Calculated properties

With r²SCAN, we obtain for a neutral Ca interstitial in CaMg8Al4 (space group C2/m) (26-atom cell, from the pure elements) an E_form of 2.16 eV.